DFT results

AlNaAsH [P6_3mc] by PET-OMat-S (machine-learned potential) => average volume per atom 19 Å3/atom